Relaxed structures from a DFT study of these cases:
- interstitial O in WN (Pm-3m); O takes a site of N and pushes that atom out
- a neutral N vacancy in WN (Pm-3m)
- O trapped at a vacancy of N in WN (Pm-3m)
- a neutral W vacancy in WN (Pm-3m)
- O trapped at a vacancy of W in WN (Pm-3m)
- O migration by the interstitial mechanism in WN (Pm-3m); at rest O takes a site of N and pushes that atom out

They can include metastable forms, forms that only their symmetry keeps from distorting, and reference structures, such as a clean host or a free molecule. Many lattices were held, and may come from another functional. Learned potentials proposed many of the starting structures, and made any amorphous part.

A supercell (48 N, 1 O and 48 W atoms), relaxed in r2SCAN:
97
Lattice="8.2168 0 8.2168 0 8.2168 8.2168 -8.2168 0 8.2168" pbc="T T T"
N 0.002 0.004 2.054
N -2.056 0 4.108
N 2.059 0.004 4.104
W -2.045 2.057 4.114
N 0.002 2.059 4.104
W 2.054 2.058 4.271
W -6.165 0.001 6.168
N -4.109 0 6.159
N -0.002 0 6.161
W 2.051 0.001 6.155
N 4.108 0.001 6.165
W -4.106 2.054 6.168
W -0.002 2.053 6.157
N -0.002 4.11 6.166
N -6.158 0.004 8.22
N 6.16 0 8.217
N -4.109 2.063 8.228
W -2.062 2.053 8.216
N -0.003 2.057 8.213
W 2.058 2.058 8.231
N 4.112 2.058 8.212
N -2.066 4.11 8.226
N 2.056 4.114 8.212
N -0.002 6.162 8.217
N -4.108 0.005 10.271
W 2.047 0.015 10.272
W -3.935 1.991 10.272
W 0.013 2.049 10.27
W 8.056 2.047 10.269
N -6.157 2.062 10.271
W 4.09 2.061 10.272
O -4.117 4.102 10.271
W -2.003 4.106 10.271
N -0.004 4.113 10.271
W 2.06 4.092 10.27
N 4.112 4.114 10.271
W -0.008 6.184 10.27
W 2.04 8.058 10.272
W -2.033 8.211 10.271
N -4.109 2.063 12.313
W -2.06 2.053 12.326
N -0.003 2.057 12.329
W 2.055 2.06 12.311
N 4.112 2.058 12.329
N -6.156 4.11 12.313
N -2.065 4.11 12.316
N 2.055 4.114 12.329
N 6.161 4.111 12.327
W -6.166 6.157 12.325
N -4.109 6.153 12.316
W -2.056 6.163 12.334
N -0.002 6.162 12.325
W 2.055 6.171 12.331
N 4.109 6.163 12.327
W 6.16 6.162 12.346
N -0.002 0 14.381
W -4.106 2.054 14.371
W -0.002 2.053 14.387
W -6.166 4.113 14.373
N -4.109 4.111 14.374
W -2.055 4.123 14.377
N -0.002 4.11 14.376
W 2.051 4.113 14.388
N 4.108 4.111 14.384
W 6.161 4.123 14.381
W -4.096 6.163 14.377
W -0.013 6.164 14.378
W 4.121 6.163 14.381
W 8.204 6.164 14.38
W -2.056 8.206 14.378
W 6.161 8.206 14.38
W 2.057 2.056 16.271
W -2.048 2.058 16.428
N 0.002 2.06 16.437
N -2.056 4.111 16.431
N 2.06 4.11 16.445
W -6.161 6.173 16.428
N -4.108 6.163 16.431
W -2.057 6.162 16.412
N -0.004 6.165 16.431
W 2.052 6.159 16.433
N 4.108 6.154 16.442
W 6.16 6.163 16.424
N -2.054 8.215 16.431
N 2.055 8.216 16.43
W -2.047 4.117 18.488
N 0.002 4.111 18.488
W 1.991 4.284 18.486
W -4.103 6.174 18.488
W -0.007 6.166 18.487
W 4.104 6.216 18.488
W -2.053 8.211 18.487
N -0.003 8.215 18.487
N 4.112 8.215 18.488
N -0.003 6.165 20.544
N -2.053 8.215 20.544
N 2.055 8.216 20.545

A supercell (47 N, 1 O and 48 W atoms), relaxed in r2SCAN:
96
Lattice="8.2168 0 8.2168 0 8.2168 8.2168 -8.2168 0 8.2168" pbc="T T T"
N 0.001 2.041 4.098
W 0 2.018 6.16
W -2.019 4.107 6.163
N 0.001 4.107 6.163
W 2.02 4.107 6.163
N 0.001 2.049 8.216
W -6.163 2.055 8.223
N -4.108 2.052 8.218
W -2.05 2.051 8.214
W 2.051 2.051 8.215
N 4.109 2.052 8.218
W 6.164 2.054 8.223
N -2.05 4.107 8.218
N 2.051 4.107 8.218
W -2.054 6.16 8.223
N 0 6.173 8.229
W 2.055 6.159 8.223
W -4.111 2.031 10.271
W 4.112 2.031 10.27
W 0.001 2.08 10.273
W -6.12 4.107 10.272
N -4.108 4.107 10.271
W -2.096 4.107 10.272
N 0 4.102 10.272
W 2.097 4.107 10.272
N 4.109 4.107 10.271
W 6.121 4.107 10.271
W 0 6.069 10.272
O 0.001 8.215 10.272
N 0 2.049 12.327
W -6.161 2.054 12.321
N -4.108 2.051 12.325
W -2.052 2.051 12.329
W 2.054 2.05 12.329
N 4.109 2.051 12.325
W 6.161 2.054 12.321
N -6.165 4.107 12.325
N -2.051 4.107 12.325
N 2.052 4.107 12.325
N 6.166 4.107 12.325
W -6.164 6.164 12.329
N -4.107 6.162 12.325
W -2.054 6.16 12.321
N 0.001 6.173 12.315
W 2.055 6.16 12.321
N 4.108 6.162 12.325
W 6.165 6.163 12.329
N -2.045 8.215 12.315
N 2.046 8.215 12.315
W 0 2.018 14.381
W -4.108 2.089 14.381
W 4.109 2.089 14.381
N -4.108 4.107 14.38
W -2.019 4.107 14.38
N 0 4.107 14.38
W 2.02 4.107 14.38
N 4.109 4.107 14.38
W -4.108 6.125 14.38
W 4.109 6.125 14.38
W 0.001 6.196 14.377
W -6.125 8.215 14.383
N -4.108 8.215 14.38
W -2.09 8.215 14.378
N 0 8.215 14.373
W 2.091 8.215 14.379
N 4.109 8.215 14.38
W 6.127 8.215 14.382
N 0 2.041 16.445
N -2.05 4.107 16.435
N 2.052 4.107 16.435
N -4.108 6.162 16.435
W -2.051 6.163 16.431
N 0.001 6.165 16.433
W 2.052 6.163 16.431
N 4.109 6.162 16.435
N -6.172 8.215 16.445
N -2.053 8.215 16.433
N 2.054 8.215 16.433
N 6.172 8.215 16.445
W 0.001 2.145 18.49
N 0.001 4.112 18.489
W 0 6.135 18.489
W -4.111 6.183 18.488
W 4.112 6.183 18.488
W -6.126 8.215 18.488
N -4.108 8.215 18.488
W -2.02 8.215 18.488
N 0.001 8.215 18.489
W 2.021 8.216 18.488
N 4.109 8.215 18.488
W 6.127 8.215 18.489
N 0.001 6.165 20.544
N -2.054 8.215 20.543
N 2.055 8.215 20.543
W 0.001 6.196 22.599
N 0 8.215 22.603

A supercell (48 N, 1 O and 47 W atoms), relaxed in r2SCAN:
96
Lattice="8.2168 0 8.2168 0 8.2168 8.2168 -8.2168 0 8.2168" pbc="T T T"
N -2.078 0 4.115
N 0.006 2.046 4.104
W -2.041 2.053 4.102
W 2.054 1.912 4.269
W 2.055 0.007 6.222
W -4.115 2.051 6.171
W 0.008 2.05 6.156
W 4.101 2.052 6.156
N -0.001 4.109 6.163
N -2.03 0 8.213
N 6.139 0 8.213
N -4.115 2.046 8.223
W -2.068 2.054 8.226
N -0.003 2.078 8.215
W 2.054 2.086 8.235
N 4.112 2.078 8.215
N -2.053 4.109 8.217
N 2.055 4.126 8.214
N 0.002 6.18 8.218
W -1.999 0.006 10.272
N 0.021 -0.001 10.272
W 2.054 0.023 10.272
N 4.088 -0.001 10.272
W 6.108 0.005 10.272
W -3.95 1.919 10.272
W 8.057 1.92 10.272
O -6.168 2.099 10.271
W 0.022 2.089 10.272
W 4.087 2.087 10.272
N -4.112 4.082 10.272
W -2.07 4.12 10.272
N -0.002 4.128 10.272
N 4.111 4.128 10.272
W 2.055 4.169 10.272
W -4.115 6.122 10.273
W -0.036 6.248 10.272
N -0.043 8.203 10.272
N -2.03 0 12.332
N -4.115 2.046 12.321
W -2.068 2.054 12.318
N -0.003 2.078 12.329
W 2.054 2.085 12.31
N 4.112 2.078 12.329
N -6.162 4.078 12.324
N -2.053 4.109 12.327
N 2.054 4.125 12.33
N 6.163 4.109 12.327
W -6.163 6.118 12.314
N -4.106 6.152 12.328
W -2.047 6.168 12.334
N 0.002 6.18 12.326
N 4.107 6.179 12.326
W 6.157 6.168 12.334
W 2.054 6.231 12.371
N 2.054 8.201 12.372
W 2.055 0.006 14.322
W 0.007 2.05 14.388
W -6.163 4.12 14.367
N -4.106 4.108 14.38
W -2.053 4.133 14.38
N -0.001 4.108 14.38
W 2.054 4.12 14.393
N 4.11 4.108 14.38
W 6.164 4.133 14.381
W -4.101 6.168 14.382
W -0.007 6.169 14.379
W 4.116 6.168 14.378
W 8.209 6.169 14.383
N -4.102 8.215 14.355
W -2.054 8.207 14.381
N -0.006 8.216 14.406
N 4.115 8.215 14.406
W 6.162 8.207 14.38
W 2.054 1.912 16.275
N 0.006 2.046 16.44
W -2.04 2.053 16.442
N -2.054 4.109 16.434
N 2.055 4.078 16.437
W 2.055 6.119 16.446
W -6.162 6.231 16.39
N -4.11 6.18 16.435
W -2.061 6.168 16.427
N -0.002 6.152 16.433
N 4.111 6.152 16.433
W 6.169 6.168 16.427
N -6.162 8.201 16.389
N 2.055 8.215 16.457
W -2.039 4.12 18.489
N 0.004 4.082 18.489
W 2.054 4.254 18.488
W 0.006 6.121 18.488
W -4.072 6.248 18.489
N -4.066 8.203 18.489
N -0.002 6.152 20.544
N 2.054 8.214 20.521
N -0.006 8.215 22.572

A supercell (48 N, 1 O and 47 W atoms), relaxed in r2SCAN:
96
Lattice="8.2168 0 8.2168 0 8.2168 8.2168 -8.2168 0 8.2168" pbc="T T T"
N -2.061 0 4.104
N -0.001 2.037 4.104
W -2.044 2.053 4.102
W 2.056 1.908 4.198
W 2.085 0.002 6.218
W 0.004 2.027 6.162
W -2.031 4.129 6.165
N 0.002 4.107 6.164
W -6.161 1.907 8.127
N 2.051 0 8.237
N 6.156 0 8.221
N -4.107 2.043 8.218
W -2.062 2.048 8.222
N -0.002 2.073 8.217
W 2.054 2.084 8.23
N 4.112 2.071 8.215
W 6.173 2.051 8.223
N -2.055 4.107 8.216
N 2.054 4.123 8.216
N 0.004 6.188 8.228
W -1.986 0.002 10.272
W 2.033 0.02 10.272
N 4.096 0.001 10.271
W 6.116 0.013 10.272
W -4.021 1.91 10.271
W 8.11 2.028 10.271
N -6.17 2.09 10.271
W 0.018 2.1 10.271
W 4.095 2.056 10.271
N -4.105 4.098 10.271
W -2.099 4.124 10.27
N -0.003 4.131 10.271
N 4.111 4.123 10.271
W 6.137 4.112 10.27
W 2.09 4.165 10.271
W -0.044 6.143 10.27
W -4.109 6.153 10.272
O -0.068 8.206 10.271
N 2.051 0 12.305
N -4.107 2.043 12.325
W -2.062 2.049 12.32
N -0.002 2.074 12.325
W 2.054 2.085 12.312
N 4.112 2.071 12.327
N -6.167 4.092 12.327
N -2.055 4.107 12.325
N 2.054 4.123 12.326
N 6.163 4.106 12.327
W -6.165 6.13 12.317
N -4.106 6.157 12.325
W -2.046 6.164 12.331
N 0.004 6.188 12.314
N 4.111 6.177 12.325
W 6.157 6.166 12.336
W 2.057 6.227 12.359
N 2.045 8.198 12.362
W 2.085 0.002 14.323
W 0.004 2.027 14.381
W -4.117 2.069 14.372
W 4.099 2.07 14.387
W -6.178 4.112 14.364
N -4.106 4.105 14.377
W -2.031 4.129 14.379
N 0.002 4.107 14.378
W 2.038 4.113 14.395
N 4.111 4.105 14.381
W -4.101 6.144 14.382
W 4.117 6.144 14.375
W -0.009 6.188 14.378
N -4.099 8.215 14.355
W -2.071 8.206 14.376
N -0.003 8.215 14.397
N 4.117 8.215 14.404
W 6.146 8.206 14.381
N -0.001 2.037 16.438
N -2.054 4.106 16.432
N 2.05 4.093 16.432
W 2.053 6.131 16.442
W -6.158 6.228 16.399
N -4.106 6.177 16.433
W -2.061 6.168 16.423
N -0.001 6.151 16.433
N 4.111 6.157 16.434
W 6.169 6.166 16.427
N -6.171 8.198 16.396
N -2.03 8.216 16.428
N -0.008 4.076 18.488
W 2.085 4.197 18.488
W 0.002 6.107 18.487
W -4.074 6.262 18.488
N -4.069 8.202 18.488
N 0.021 8.214 18.488
N -0.001 6.151 20.542
N -2.03 8.216 20.547
W -0.009 6.188 22.6
N -0.003 8.215 22.579
